RPBE on rescaled r2SCAN geometries gives the V_N–O complex in Ta4N5 (space group I4/m, tetragonal) (lowest-energy N site, O coordinated by 5 Ta and 1 N) (remark: not checked against measurements) a vacancy trapping energy of interstitial oxygen neglecting zero-point energy (positive when trapping is favorable) of 4.73 eV and a trapping energy of interstitial oxygen at the vacancy (positive if trapping is favourable, including r2SCAN zero-point energy) of 4.78 eV.